First-principles data

At the vdW-DF2 level, the point defect La_Ba in barium iridium fluoride (BaIrF₆) (R3̄m, rhombohedral) (1 in every 8 substituted) (remark: doubtful: it includes the strain energy of another functional's geometry) shows an energy of substitution of -2.17 eV.
According to r²SCAN+SOC, Zn substituting for Ga in Y2Ir3Ga (P63/mmc) (1 in 6) has a DOS near EF (about ±0.4 eV) of 0.666 states/eV per atom.
At the PBEsol+D3(BJ) level, an atomically thin sheet of ordered In₀.₅Ga₀.₅S (P6₃mc, hexagonal) (layer count 2) shows a calculated smallest direct gap of 1.438 eV.
At the LDA level, the In₃CuAu₂Y₂Ca(110) surface (Amm2, orthorhombic) (d_slab = 7.1 Å) (remark: doubtful: it includes the strain energy of another functional's geometry) shows a γ_surf of 1.46 J/m².
At the r²SCAN level, the point defect Te_I (site 1 of 2) in barium strontium thallium iodide (BaSrTl₂I₆) (R3, rhombohedral) (doped with 8.33% tellurium) shows a lattice parameter a of 8.676 Å, a unit cell dimension c of 22.95 Å, a mean distance between the dopant and its 4 nearest neighbours of 3.331 Å and a ΔV_atom/V_atom of -1.606 %.
According to PET-MAD-S 1.6 (machine-learned potential), hafnium palladium silicide (HfPd₂Si₂) (I4/mmm, tetragonal) (remark: doubtful: the cell is unstable against strain in DFT) has an elastic stiffness constant C44 of 51.56 GPa, a ν_VRH of 0.385, a speed of sound (longitudinal, polycrystalline) of 4.941 km s⁻¹, a S-wave velocity of the polycrystalline material of 2.136 km s⁻¹ and an elastic-constant Debye temperature TD of 288.5 K.
At the r²SCAN level, the Ir-Rh-Ga compound Ir₂RhGa₆ (P3̄m1, trigonal) shows a lattice parameter a of 4.161 Å and a unit cell dimension c of 10.10 Å.
According to r²SCAN, the (112̄0) facet of Ba-Rh-Ag-In compound BaRhAg₂In₄ (R3̄m, rhombohedral) (d_slab = 9.2 Å) has an E_vac − EF of 3.66 eV.
According to MS-PBEl, the point defect V_Ga (q = 0) in barium strontium gallium oxide (BaSrGa₄O₈) (P3̄1m, trigonal) (42 atoms/cell) has a net spin magnetisation per cell of 3.001 μ_B and a maximum site-projected spin moment of 0.531 μ_B.
At the GGA-PBEsol level, the point defect V_Ga (q = 0) (site 1 of 2) in gallium aluminum nitride (Ga₂AlN₃) (C222₁, orthorhombic) (48-site supercell, all Δμ = 0 relative to the elemental phases) shows a formation energy of 7.62 eV.
At the PBEsol+SOC level, ZrMoO4 (Cmmm) shows a DOS near EF (about ±0.2 eV) of 0.342 states/eV per atom, a maximum site-projected spin moment of 1.672 μ_B and a magnitude of the largest atomic orbital magnetic moment of 0.086 μ_B.
According to vdW-DF-cx, the (010) facet of In-Bi compound InBi (Pmmn, orthorhombic) (d_slab = 8.5 Å) (remark: doubtful: it includes the strain energy of another functional's geometry) has a γ_surf of 0.60 J/m².